* O interstitial in amorphous InGaZnO$_{4}$, at a site where it rests at charge 0 as a peroxide ion, with O bonded to Zn at 1.95 Å, Zn at 2.06 Å, and O bonded to Ga at 1.90 Å, In at 2.32 Å: HSE06 hybrid DFT (remark: a learned potential made the glass; not checked against measurements, and a related check on crystals missed; a single hole may be bound too weakly; one site in one model) U_eff -1.60 eV